DFT results

| Crystal | Space group | Theory | Remark | Result | observed |
|---|---|---|---|---|---|
| Be2Ge2Sb3P | C2 | HSE06 | - | computed least direct gap 0.97 eV | - |
| Cd2Zn2TeS3 | C2 | HSE06 | - | computed least direct gap 2.15 eV | - |
| chalcopyrite BeSiAs2 | I-42d | HSE06 | - | computed least direct gap 1.66 eV; computed band gap with spin-orbit coupling 1.55 eV | - |
| TmAgTe2 | P-3m1 | HSE06 | 4f levels left out | computed least direct gap 1.99 eV; computed band gap with spin-orbit coupling 1.00 eV | - |
| BaLaCuTe3 | Pnma | HSE06 | - | computed least direct gap 1.42 eV | - |
| Cu2MgSnSe4 | I-4 | HSE06 | - | computed least direct gap 1.00 eV | - |
| Mn3OF5 | C2/m | HSE06 | - | computed least direct gap 2.73 eV | - |
| Sr2Zn3O5 | Amm2 | HSE06 | - | computed least direct gap 3.50 eV; computed band gap with spin-orbit coupling 3.49 eV; density 5.12 g/cm³; energy above competing phases 91 meV/atom | - |
| Cu4HfSe4 | I-42m | HSE06 | - | computed least direct gap 2.44 eV | - |
| ScFe2Si2 | Pbcm | r2SCAN | - | computed least direct gap 0.35 eV | - |
| MgZrI6 | P-31c | HSE06 | - | computed least direct gap 2.52 eV | - |
| Ca2Ge3O8 | C2/m | HSE06 | - | computed least direct gap 5.45 eV; computed band gap with spin-orbit coupling 5.12 eV | - |
| Ba2V3O9 | P2_1 | HSE06 | - | computed least direct gap 3.29 eV | - |
| CuAlGeS4 | I-4 | HSE06 | - | computed least direct gap 3.17 eV | - |
| AgCrSnSe2S2 | Imm2 | HSE06 | - | computed least direct gap 0.83 eV | - |
| Ba2S3 | I4_1md | HSEsol | - | computed least direct gap 2.53 eV; density 4.43 g/cm³; energy above competing phases 44 meV/atom | density 4.13 g/cm³ (single crystal, X-ray density, X-ray diffraction) |